Simulation summary

- face-centered cubic Pt(111) on a rhombohedral BaSnF₆(11-20) substrate: r2SCAN+rVV10 with HSE06 band edges (remark: this method failed a lab check: a barrier's change between two metals on one substrate) electron barrier 2.03 eV, hole barrier 5.72 eV